Simulation summary

crystal & space group & case & theory & calculated band gap [eV] & experiment \\
\hline
YIn$_6$ & - & (100) thin film, t ≈ 10 Å, outermost In atoms replaced with Sn & vdW-DF3-opt1 & 0.0 & - \\
SnGe4S2Se3 & R3m & (11-20) surface, 3.9 Å film & HISS & 1.8 & - \\
(010)-oriented Ca$_5$LaN$_4$ surface & C2/m & thickness t = 3.6 Å & DFT-HSE06 & 0.0 & - \\
(100)-oriented Pd$_4$Ag$_3$Ga surface & I4/mmm & thickness t = 10.4 Å & DFT-HSE06 & 0.0 & - \\
TaGaOCl4 & C2, No. 5 & - & HISS+SOC & 3.1 & - \\
yttria (Y$_2$O$_3$) & - & (001) thin film, t ≈ 13 Å, outermost Y atoms replaced with Lu & HISS & 4.6 & - \\
HgZn$_2$S$_3$ & - & (11$\bar{2}$0) thin film, thickness ≈ 8 Å, indices referred to the ordered cell, Te substituted for the outermost S & HSEsol & 2.6 & - \\
(10$\bar{1}$0)-oriented YScPt surface & P$\bar{6}$2m & thickness t = 18.3 Å & DFT-r2SCAN & 0.0 & - \\
Ni2CoRu3Si4 & P2/m & - & DFT-r2SCAN & 0.0 & - \\
(10$\bar{1}$0)-oriented Zr$_6$Al$_2$P surface & P$\bar{6}$2m & thickness t = 19.5 Å & DFT-HSE06 & 0.0 & - \\
Ru$_4$Ta$_3$NbC$_6$ & P1 & - & DFT-r2SCAN & 0.0 & - \\
CaF2 & Fm-3m & (311) surface, 8.2 Å film & SG4 & 5.6 & bulk CaF2 (Fm-3m): band gap 12.1 eV \\
(101)-oriented V$_3$W$_2$Al surface & P4/mmm & thickness t = 11.7 Å & OFR2 & 0.0 & - \\
Mg2CdZnS4 & Cm & - & HSEsol & 3.1 & - \\
YAgSnTe$_3$ & P2$_1$/m & - & DFT-HSE06 & 1.2 & - \\
CdGeBr4 & C2/m & - & HSE12s & 3.4 & - \\